[HSE06] Mg2Hg3Zn2S7 (R3m): density = 5.126 g/cm³, avg. NN distance rNN = 2.439 angstrom, a = 4.028 angstrom, c-axis lattice parameter = 69.54 angstrom, average S-site bond length (4 nearest neighbors) = 2.475 angstrom
[r2SCAN] Co6Ga5Al (Cmmm, no. 65): atomic volume = 11 Å³/atom
[PBEsol] Nb4Al3 (P6/mmm, no. 191): bulk modulus B = 166 GPa
[MACE-MPA-0 (machine-learned potential)] InPbSb (P63mc, no. 186): bulk modulus B = 23 GPa